formula, space group, case, theory, remark, result
C18Br2F10N2S2, P21/c, under an applied pressure of 4 GPa, HSE06+D3, -, theoretical minimum direct band gap 2.756 eV
VCsCl6, F-43m, -, optPBE-vdW, -, theoretical minimum direct band gap 0.862 eV
Ni5Mn4, I4/mmm, -3% equibiaxial strain in (001), CHGNet 0.3.0 (machine-learned potential), not the ground state, volume per atom 11.6 Å^3/atom
BeSe2, Pnnm, under an applied pressure of 6 GPa, DFT-r2SCAN, -, volume per atom 16.6 Å^3/atom
AuAgK2S2, C2/m, -, DFT (LDA), -, formation energy from the elements -0.75 eV atom⁻¹
BiYO3, P-3m1, -, rSCAN, doubtful: it includes the strain energy of another functional's geometry, formation energy from the elements -2.56 eV atom⁻¹
Fe2SrBaO6, P4/mmm, -, DFT-r2SCAN, doubtful, spin polarization P close to the Fermi level 29.79 %
BiAlAg2O4, P2/m, -, SevenNet-0 (machine-learned potential), -, Hill shear modulus 32.02 GPa; VRH Young's modulus 87.31 GPa; Poisson's ratio (Voigt–Reuss–Hill average) 0.363; isotropic aggregate VP 4.521 km/s; vt (polycrystal) 2.094 km/s; ΘD (elastic) 286.9 K
Hf2TiWC4, C2/m, -, SevenNet-0 (machine-learned potential), without LO-TO splitting, highest-frequency Γ mode without LO–TO splitting 686 1/cm
Ti3NiPt2, R3m, -, optB86b-vdW, doubtful: it includes the strain energy of another functional's geometry, formation energy from the elements -0.37 eV atom⁻¹
Al6Cu3Rh, P3m1, -, DFT-HSE06, -, volume per atom 15.0 Å^3/atom
Ga10Cu3FeBa2, Cm, under an applied pressure of 2.5 GPa, DFT-r2SCAN, -, volume per atom 18.0 Å^3/atom
InNiMg5, P4/mmm, -1.5% equibiaxial strain in (001), DFT-PBEsol, doubtful, strain energy 1.057 meV atom⁻¹
C4H10Se, P1, +1% equibiaxial strain in (010), r2SCAN+D3(BJ), doubtful, volume per atom 9.4 Å^3/atom
NiFeCaSi2, F222, -, DFT-PBEsol, -, volume per atom 14.7 Å^3/atom
GaNiTa, Cmcm, -, DFT-r2SCAN, -, maximum distance from Ta to its first-shell neighbors 2.928 Å